Crystal, Symmetry, System, Functional, Result, observed
Br₂CsK, "P3̄m1, #164", -0.75% biaxial strain in the (0001) plane, PET-OMat-S (machine-learned potential), wavenumber of the lowest-lying optical phonon at the Brillouin zone centre (negative if imaginary) 48.73 cm-1, -
ReO3, P6322, -1.5% biaxial strain in the (0001) plane, DFT (PBEsol), wavenumber of the lowest-lying optical phonon at the Brillouin zone centre (negative if imaginary) 191.7 cm-1, -
HfMoO5, C2/m, "-2.4% uniaxial strain along [100], other dimensions held", PET-OMat-S (machine-learned potential), wavenumber of the lowest-lying optical phonon at the Brillouin zone centre (negative if imaginary) -36.09 cm-1, -
willemite-II trisilicon tetranitride, "I4̄3d, #220", +1.5% biaxial strain in the (111) plane, DFT (PBE), wavenumber of the lowest-lying optical phonon at the Brillouin zone centre (negative if imaginary) 276.2 cm-1; average high-frequency dielectric constant 4.763, unstrained Si3N4 (phase not stated): electronic permittivity = 4
BaO₉Sn₃Sr₂, "Cmmm, #65", -, MACE-MPA-0 (machine-learned potential), wavenumber of the lowest-lying optical phonon at the Brillouin zone centre (negative if imaginary) -83.10 cm-1, -
MoS₄W, -, "free-standing 2D crystal, +2% uniaxial strain in its plane, at right angles to a shortest lattice vector", Stillinger-Weber (force field), wavenumber of the lowest-lying optical phonon at the Brillouin zone centre (negative if imaginary) 139.9 cm-1, -
rutile SnO2, P42/mnm, -1.5% uniaxial strain along [001], DFT (PBE), wavenumber of the lowest-lying optical phonon at the Brillouin zone centre (negative if imaginary) 107.8 cm-1, -
GaIn₃SSe₃, "P3m1, #156", +1.5% biaxial strain in the (0001) plane, PBE+D3(BJ), wavenumber of the lowest-lying optical phonon at the Brillouin zone centre (negative if imaginary) 20.48 cm-1, -
Al₂BaO₆Zr, "P4/mmm, #123", -, DFT (PBEsol), wavenumber of the lowest-lying optical phonon at the Brillouin zone centre (negative if imaginary) -254.9 cm-1; average high-frequency dielectric constant 5.570, -
B₄N₃P, "Pmm2, #25", -, GFN1-xTB (tight binding), wavenumber of the lowest-lying optical phonon at the Brillouin zone centre (negative if imaginary) -319.4 cm-1, -
GaInN₂, "P3m1, #156", -, DFT (PBEsol), wavenumber of the lowest-lying optical phonon at the Brillouin zone centre (negative if imaginary) 105.8 cm-1, -
InTe, C2/m, "-4.5% biaxial strain in the (001) plane, other dimensions held", PBE+D3(BJ), wavenumber of the lowest-lying optical phonon at the Brillouin zone centre (negative if imaginary) 42.56 cm-1, -
MoN₃V₂, "Immm, #71", -, PET-OMat-S (machine-learned potential), wavenumber of the lowest-lying optical phonon at the Brillouin zone centre (negative if imaginary) -256.5 cm-1, -
MoNNb, "P3m1, #156", -, MACE-MPA-0 (machine-learned potential), wavenumber of the lowest-lying optical phonon at the Brillouin zone centre (negative if imaginary) 111.0 cm-1, -
ZrNbTi2Si4, Pmmm, -, PET-OMat-S (machine-learned potential), wavenumber of the lowest-lying optical phonon at the Brillouin zone centre (negative if imaginary) -88.80 cm-1, -
GaN₂Sc, "P3m1, #156", -, DFT (PBEsol), wavenumber of the lowest-lying optical phonon at the Brillouin zone centre (negative if imaginary) 146.0 cm-1, -
Sc2AlN3, I4/mmm, -, optB86b-vdW, wavenumber of the lowest-lying optical phonon at the Brillouin zone centre (negative if imaginary) 116.7 cm-1, -
Hg₂STe, "P6₃mc, #186", -, DFT (PBEsol), wavenumber of the lowest-lying optical phonon at the Brillouin zone centre (negative if imaginary) 15.29 cm-1, -
Ba₂NbO₆Ru, "Fm3̄m, #225", -, SevenNet-l3i5 (machine-learned potential), wavenumber of the lowest-lying optical phonon at the Brillouin zone centre (negative if imaginary) 106.9 cm-1, -
CNTaW, "Cm, #8", -, PET-OMAD-S (machine-learned potential), wavenumber of the lowest-lying optical phonon at the Brillouin zone centre (negative if imaginary) 194.6 cm-1, -
BaFI, "F4̄3m, #216", at 4 GPa, DFT (PBE), wavenumber of the lowest-lying optical phonon at the Brillouin zone centre (negative if imaginary) 11.56 cm-1, -
AlCoNiTi, "Pmmm, #47", -, EAM (force field), wavenumber of the lowest-lying optical phonon at the Brillouin zone centre (negative if imaginary) -64.64 cm-1, -
ZrSe₂ (zirconium(IV) selenide), -, free-standing 2D crystal, GFN1-xTB (tight binding), wavenumber of the lowest-lying optical phonon at the Brillouin zone centre (negative if imaginary) 113.4 cm-1, -
TaNbN2, Imm2, -, PET-OMAD-S (machine-learned potential), wavenumber of the lowest-lying optical phonon at the Brillouin zone centre (negative if imaginary) 167.7 cm-1, -